Calculated properties

An ordered monolayer of the phosphonic acid C4H11O3P (R-PO(OH)2 → RPO3H* + ½ H2, R = butyl) on bare WC(0001), ending in W (4.55 molecules per nm², 1 per cell) was studied in optB88-vdW on rev-vdW-DF2 geometries (remark: not checked against measurements; noisy by about 0.05 eV), where its φ (uncoated substrate) equals 5.07 eV.

An ordered monolayer of the phosphonic acid C12H11O3P (R-PO(OH)2 → RPO3H* + ½ H2, R = biphenyl-4-yl) on clean Ir(111) (3.93 molecules per nm², 2 per cell) was studied in BEEF-vdW on rev-vdW-DF2 geometries (remark: not checked against measurements), where its φ (uncoated substrate) equals 5.73 eV.

Within BEEF-vdW on rev-vdW-DF2 geometries, an ordered monolayer of the carboxylic acid C19H38O2 (R-COOH → RCOO* + H*, R = octadecyl, H* on a surface anion) on bare (110) surface of RuO2 (2.55 molecules per nm², 1 per cell) (remark: not checked against measurements; r2SCAN+rVV10's magnetism here may be an artefact) is found to have a φ (uncoated substrate) of 5.78 eV.

An ordered monolayer of the thiol C6HF5S (R-SH → RS* + ½ H2, R = pentafluorophenyl) on clean Ru(0001) (2.65 molecules per nm², 1 per cell) was studied in r²SCAN+rVV10 on rev-vdW-DF2 geometries (remark: not checked against measurements), where its φ (uncoated substrate) equals 5.18 eV.

An ordered monolayer of the thiol C11H22S (R-SH → RS* + ½ H2, R = undec-10-enyl) on clean Cu(100) (3.94 molecules per nm², 1 per cell) was studied in optB88-vdW on rev-vdW-DF2 geometries (remark: not checked against measurements; noisy by about 0.05 eV), where its φ (uncoated substrate) equals 4.84 eV.

Within optB88-vdW on rev-vdW-DF2 geometries, an ordered monolayer of the alcohol C4H10O (R-OH → RO* + ½ H2, R = butyl) on clean Au(111) (3.92 molecules per nm², 2 per cell) (remark: not checked against measurements; noisy by about 0.05 eV; without the herringbone reconstruction) is found to have a φ (uncoated substrate) of 5.50 eV.

An ordered monolayer of the phosphonic acid C12H11O3P (R-PO(OH)2 → RPO3H* + ½ H2, R = biphenyl-4-yl) on clean Ta(110) (4.35 molecules per nm², 2 per cell) was studied in optB88-vdW on rev-vdW-DF2 geometries (remark: not checked against measurements; noisy by about 0.05 eV), where its φ (uncoated substrate) equals 4.99 eV.

An ordered monolayer of the carboxylic acid C7H5F9O2 (R-COOH → RCOO* + ½ H2, R = 1H,1H,2H,2H-perfluorohexyl) on clean Mo(110) (3.58 molecules per nm², 1 per cell) was studied in rev-vdW-DF2 (remark: not checked against measurements), where its φ (uncoated substrate) equals 4.86 eV.

An ordered monolayer of the phosphonic acid C4H11O3P (R-PO(OH)2 → RPO3H* + ½ H2, R = butyl) on bare Ti(0001) (3.85 molecules per nm², 2 per cell) was studied in optB88-vdW on rev-vdW-DF2 geometries (remark: not checked against measurements; r2SCAN+rVV10's magnetism here may be an artefact; noisy by about 0.05 eV), where its φ (uncoated substrate) equals 4.58 eV.

An ordered monolayer of the sulfonic acid C6H6O3S (R-SO3H → RSO3* + ½ H2, R = phenyl) on bare (110) surface of RuAl (3.19 molecules per nm², 2 per cell) was studied in BEEF-vdW on rev-vdW-DF2 geometries (remark: not checked against measurements; r2SCAN+rVV10's magnetism here may be an artefact), where its φ (uncoated substrate) equals 4.91 eV.

Within BEEF-vdW on rev-vdW-DF2 geometries, an ordered monolayer of the phosphonic acid C11H25O4P (R-PO(OH)2 → RPO3H* + ½ H2, R = 11-hydroxyundecyl) on clean Al(111) (4.84 molecules per nm², 1 per cell) (remark: not checked against measurements) is found to have a φ (uncoated substrate) of 4.32 eV.

Within r²SCAN+rVV10 on rev-vdW-DF2 geometries, an ordered monolayer of the thiol C12H26S (R-SH → RS* + ½ H2, R = dodecyl) on unpassivated θ-TaN(0001), Ta-terminated (4.48 molecules per nm², 1 per cell) (remark: not checked against measurements) is found to have a φ (uncoated substrate) of 5.25 eV.

Within optB88-vdW on rev-vdW-DF2 geometries, an ordered monolayer of the carboxylic acid C5H10O2 (R-COOH → RCOO* + ½ H2, R = butyl) on bare (100) surface of TiC (5.36 molecules per nm², 1 per cell) (remark: not checked against measurements; noisy by about 0.05 eV) is found to have a φ (uncoated substrate) of 4.69 eV.

An ordered monolayer of the carboxylic acid C9H18O2 (R-COOH → RCOO* + ½ H2, R = octyl) on uncoated W2N(001) in the tetragonal β-Mo2N structure type (3.64 molecules per nm², 2 per cell) was studied in r²SCAN+rVV10 on rev-vdW-DF2 geometries (remark: not checked against measurements), where its φ (uncoated substrate) equals 3.92 eV.

An ordered monolayer of the thiol C6H6S (R-SH → RS* + ½ H2, R = phenyl) on bare (110) surface of NiAl (3.46 molecules per nm², 2 per cell) was studied in optB88-vdW on rev-vdW-DF2 geometries (remark: not checked against measurements; noisy by about 0.05 eV), where its φ (uncoated substrate) equals 4.89 eV.

Within r²SCAN+rVV10 on rev-vdW-DF2 geometries, an ordered monolayer of the phosphonic acid C8H19O3P (R-PO(OH)2 → RPO3H* + ½ H2, R = octyl) on clean Pt(111) (5 molecules per nm², 1 per cell) (remark: not checked against measurements) is found to have a φ (uncoated substrate) of 5.84 eV.

Within optB88-vdW on rev-vdW-DF2 geometries, an ordered monolayer of the phosphonic acid C2H7O3P (R-PO(OH)2 → RPO3H* + ½ H2, R = ethyl) on bare Ni(111) (4.81 molecules per nm², 1 per cell) (remark: not checked against measurements; noisy by about 0.05 eV) is found to have a φ (uncoated substrate) of 5.38 eV.

Within rev-vdW-DF2, an ordered monolayer of the carboxylic acid C5H10O2 (R-COOH → RCOO* + ½ H2, R = butyl) on clean Nb(110) (5.21 molecules per nm², 2 per cell) (remark: not checked against measurements) is found to have a φ (uncoated substrate) of 4.69 eV.

Within optB88-vdW on rev-vdW-DF2 geometries, an ordered monolayer of the amine C10H6F17N (R-NH2 → RNH2*, R = 1H,1H,2H,2H-perfluorodecyl) on bare Re(0001) (3.81 molecules per nm², 1 per cell) (remark: not checked against measurements; noisy by about 0.05 eV) is found to have a φ (uncoated substrate) of 5.26 eV.